Simulation summary

[r2SCAN, against HSE06's band edges] cubic ordered Mg0.75Hg0.25S (space group P-43m), Li_Hg center: acceptor level position above Ev = 0.86 eV, depth of the deepest CTL from the closest band edge = 0.86 eV, defect emission peak energy = 1.31 eV, defect capture barrier Eb (classical) = 0.53 eV
[r2SCAN meta-GGA] Al4Sb3N (space group P-43m): cell volume per atom = 23 Å3/atom
[DD-r2SCANH with spin-orbit coupling] hexagonal Y2O2S (space group P-3m1): theoretical band-gap energy = 4.8 eV [experimental value: band gap = 4.7 eV]
[r2SCAN meta-GGA] cubic ScIr2In (space group Fm-3m): net magnetic moment μ = 0.0 μB/atom
[HSE06 hybrid DFT] orthorhombic BaCuBr3 (space group Pnma): theoretical min. direct gap = 3.59 eV
[r2SCAN meta-GGA] orthorhombic PrCuGe2 (space group Cmcm), (131) facet, slab: large: O adsorption energy (r2SCAN) = -0.75 eV
[derived from HSE06, and from the study of doping limits (r2SCAN, against HSE06's band edges)] BaCu2GeS4 (space group P3121): energy difference between the n-type and p-type doping limits = 1.18 eV
[r2SCAN meta-GGA] tetragonal Nb4VGe3 (space group I4/mcm): net magnetic moment μ = 0.0 μB/atom
[r2SCAN meta-GGA] cubic Cu7Si (space group Fm-3m), Ne_i center (remark: with the framework broken): binding energy Eb of one inserted Ne atom = -6.37 eV
[PBE0] rhombohedral Zn7NiHf8F48 (space group R-3): E_form = -3.4 eV per atom
[evGW0 from r2SCAN] rhombohedral ordered In1.5Al0.5O3 (space group R-3): Eg^dir (evGW₀) = 4.17 eV
[r2SCAN+rVV10] trigonal La4Rh2Br3 (space group P-3m1): cell volume per atom = 30 Å3/atom
[r2SCAN meta-GGA] orthorhombic La2AgN (space group Cmcm), (110) facet (remark: perhaps lowered by a distortion): surface energy per unit area = 0.8 J/m²
[r2SCAN+rVV10] rhombohedral NaSr3NbO6 (space group R-3c): bulk modulus K = 105 GPa
[G0W0 from r2SCAN] orthorhombic calcium scandium oxide (space group Cmcm), start: r²SCAN: minimum direct band gap Eg (G0W0 on r2SCAN) = 5.52 eV, r2SCAN-based G0W0 direct–fundamental gap difference = 0.20 eV
[r2SCAN+rVV10] K4CdO3 (space group Cc): mass density = 3.08 g/cm3, energy relative to competing phases = 54 meV/atom, cohesive energy per atom = 2.96 eV per atom
[r2SCAN meta-GGA] rhombohedral Ba4IrO6 (space group R-3c), (11-20) facet (remark: with the H2O split): Ead of H2O on a metal(loid) cation = -1.72 eV, E_ads(CO) − E_ads(H2O) on a metal or metalloid ion = 1.32 eV
[r2SCAN meta-GGA] orthorhombic Pr2Ni2Sn (space group Immm): bulk modulus K = 82 GPa
[DFT (PBEsol)] cubic Ba16O15S (space group Im-3m): cell volume per atom = 21 Å3/atom
[r2SCAN meta-GGA] Y2Te4O11 (space group C2/c): energy of the self-trapped hole level above the valence band maximum = 1.52 eV, self-trapping energy for holes = 0.50 eV, O-site self-trapped hole (STH) level above the valence band edge = 0.00 eV
[r2SCAN meta-GGA] Zr3SiO8 (space group I-42m), (100) surface, on: cation: Ead of NH3 on a metal(loid) cation = -1.78 eV
[RPBE] rhombohedral Pd20Te7 (space group R-3) (remark: +2.30 eV on another face): DFT-RPBE adsorption energy E_ads of O = 1.774 eV
[DFT (PBEsol)] cubic LiTiCoGe (space group F-43m), (110) facet, without spin polarization: workfunction = 3.3 eV
[r2SCAN meta-GGA] Sr23Hf4OsO32 (space group Cmmm): site magnetic moment (max.) = 2.70 μ_B, saturation magnetization = 0.05 T